DFT results

## Si(100)-(2×1) with the dangling bond of every dimer atom saturated by one F, surface Si atom (bonded to 2 F and 2 Si; 1.5 Å below the adsorbate-free surface's top heavy atom) beside reacted GaMe3 (split into C2H6Ga (on Si) and CH3 (on Si)), adsorption density 0.85 nm⁻²
r²SCAN ΔSCF on r²SCAN+rVV10 geometries results
remark: its lab check passed, but had no case like this; other products may be lower
E_B(Si 2p3/2) (adsorbate-free surface E_vac = 0, calibrated to one experimental line): 108.09 eV
Si 2p3/2 relative binding energy (substrate line set to zero): 2.54 eV
initial-state Si 2p3/2 chemical shift referenced to the substrate signal: 1.73 eV
final-state component of the Si 2p3/2 CLS (referenced to the substrate line): 0.81 eV